HSE06 on r²SCAN geometries predicts that an O atom (bonded to 2 Ga and 1 Zn at 1.83 to 2.21 Å) in a-InGaZnO (In:Ga:Zn = 1:3:2) (pristine, quenched model 2) (remark: such values missed their lab check; a learned potential made the glass) has a ¹⁷O quadrupolar coupling constant C_Q of 4.60 MHz. DD-RSH-CAM + a hydrogenic model with r²SCAN's band mass gives a bromine-for-oxygen substitution (BrO) in alpha-Ga2O3 (remark: the host's gap may be too wide; this method missed its lab check) an E(+1/0) - E_VBM of 5.89 eV and an E_CBM - E(+1/0) of 0.02 eV. PBE0-D3(BJ)//ωB97X-D3(BJ) predicts that the gas-phase dissociative ionization e⁻ + acnac → CH3NCCHC(O)CH3⁺ + CH3 + 2 e⁻ (parent molecule: the neutral radical of the 4-methylamino-3-penten-2-onato ligand) (remark: not checked against measurements) has a reaction threshold energy from thermochemistry at 0 K of 9.72 eV. r2SCAN gives an arsenic-for-oxygen substitution (AsO) in rhombohedral BaTiO3 an As–O nearest-neighbour bond length for charge +5 of 1.91 Å, a Δr(As) from the lattice site, q = +5 of 0.68 Å, an As–O nearest-neighbour bond length for charge +3 of 1.82 Å, a Δr(As) from the lattice site, q = +3 of 0.91 Å, an As–Ti nearest-neighbour bond length for charge 0 of 2.32 Å and a Δr(As) from the lattice site, q = 0 of 0.08 Å. r²SCAN+rVV10 gives H2S adsorbed on the bare (111) facet of Au (not dissociated, surface concentration 0.86E14 cm-2) (remark: the real surface's reconstruction is left out) a net Bader charge of the adsorbate of 0.18 e and a work function change upon adsorption of -0.56 eV. rev-vdW-DF2 predicts that Al(CH3)* on Ir(111) (1.03 nm² surface supercell) (remark: a forced packing, past saturation) has a work function at a coverage of 11.6 per nm² of 3.58 eV and a mean Bader charge per adsorbate at 11.6 per nm² of 1.31 e. HSE06 on r²SCAN+rVV10 geometries gives a freestanding (100)-oriented antipolar Pbca HfO2 thin film with a thickness of 6 cation layers (hkl for a 10.0 × 5.2 × 5.0 Å cell, ε_biax = -3%, bare) (remark: this method missed its lab check; it may have no barrier to the lower form; only metastable; the k-mesh can miss a band edge) a bulk-referenced ionization potential (average of the two surfaces) of 9.02 eV. a collision-limit estimate on PBE0-D3(BJ) predicts that the gas-phase reaction In(NHtBu)3 → In(NHtBu)2 + NHtBu (remark: not checked against measurements) has a log10 of the upper-bound first-order rate constant (s⁻¹) in the high-pressure limit at 200 °C of -7.8, a log10 of the upper-bound first-order rate constant (s⁻¹) in the high-pressure limit at 300 °C of -2.9 and a log10 of the upper-bound first-order rate constant (s⁻¹) in the high-pressure limit at 400 °C of 0.6. optB88-vdW//r²SCAN+rVV10 predicts that the reaction HfCl4 → HfCl3* + Cl* at a full inhibitor layer of aniline (bound by aniline + OH* → C6H6N* + H2O; 4.2 per nm²), less one molecule per cell, on Cu native-oxide surrogate, Cu2O(100) with 5.6 bridging OH per square nanometer (1.43 nm² surface unit cell) (remark: not checked against measurements; a lower path may exist; the top may be a constrained point on the way into the layer) has an apparent activation energy relative to the separated reactants of -0.63 eV and an increase in TS energy caused by the inhibitor, relative to the uninhibited surface, each at its best site of 0.35 eV. RPBE//rev-vdW-DF2 gives the reaction Al(CH3CH(CH2)CH3)2(CH3O)* → Al(CH3CH(CH2)CH3)(CH3O)* + CH3CH(CH2)CH3* on Al-terminated Al3Ta(110) (remark: the path may not begin at the reactant's pose) a TS energy vs. gas-phase reactant of -0.58 eV. one-shot HSE06 on r²SCAN+rVV10 orbitals and geometries predicts that a free-standing (011) film of 4 cation layers cut from polar orthorhombic (Pca21) Hf0.5Zr0.5O2 (polar axis c, Hf and Zr in alternate planes, with 3 H2O taken up on each face and 1 × (H⁺ taken off on the positive face and H⁺ added on the negative face) per 37 Å² cell) (remark: not checked against measurements) has a surface energy per unit area (mean of both faces, relative to the crystal and free H2O at 0 K) of -0.04 J/m^2, a formation energy relative to monoclinic P21/c bulk and gas-phase H2O at 0 K of 42.5 meV per cation, an E_rel of the parent crystal (reference: bulk monoclinic P21/c) of 66.1 meV per cation and a ΔE per cell for H2O uptake by the bare film (ΔE < 0 is favorable) of -7.889 eV. RPBE//rev-vdW-DF2 gives Rh(PF3) adsorbate on Si-terminated RhSi(011) with the MnP structure (lattice axes b < a < c) (remark: the same calculation in rev-vdW-DF2 missed its lab check) a formation energy taking Rh(s), HF(g), PH3(g) and H2(g) as the reference states of -1.81 eV. r²SCAN+rVV10//rev-vdW-DF2 predicts that CH3CH2CHC on Al/Sc-terminated Al3Sc(111) (remark: the same calculation in rev-vdW-DF2 missed its lab check) has a formation energy (reference species: CH4(g), H2(g)) of 3.67 eV. ωB97M-V//ωB97X-D3(BJ) predicts that the gas-phase reaction HfCl4 + HOSiH2OSiH2OH → Hf(OSiH2OSiH2OH)Cl3 + HCl (path: direct proton transfer from the second OH; second reactant: a molecular model of a pair of neighbouring silanols; surface modeled: silica) has an Eckart transmission coefficient for the highest-energy transition state at 100 °C of 1, an Eckart transmission coefficient for the highest-energy transition state at 200 °C of 1, an Eckart transmission coefficient for the highest-energy transition state at 300 °C of 1 and an Eckart transmission coefficient for the highest-energy transition state at 400 °C of 1. HSE06 + Boltzmann transport with a constant relaxation time predicts that NbPtSi (Pnma) (r2SCAN structure, axes b < a < c) (remark: the same calculation in r2SCAN missed its lab check on Hall coefficients for a constant mean free path) has a 295 K ordinary Hall coeff. (low field, B along a, − for electrons, + for holes) of -2.68 ×10⁻¹⁰ m³/C, an ordinary RH at 295 K (H ∥ b, low-field limit, negative if electron-like) of -6.92 ×10⁻¹⁰ m³/C, an ordinary weak-field Hall coefficient at 295 K with the field along the c axis (negative for electron-like carriers) of 0.986 ×10⁻¹⁰ m³/C and a directionally averaged low-field Hall coefficient R0 at T = 295 K of -2.87 ×10⁻¹⁰ m³/C. r2SCAN gives the hcp Ru(0001) / W-terminated W5Si3-type W5Si3(110) junction (lower crystal first, 16:3 ratio of surface cells, max. strain 0.9%, 9° between close-packed directions of adjacent crystals) (remark: an idealized interface; a lower structure may exist) an electrons lost per unit area by the lower Ru (Bader analysis, negative if gained) of -5.9 e/nm² and a net Bader charge per area σ_Bader of the upper W5Si3 of 5.9 e/nm².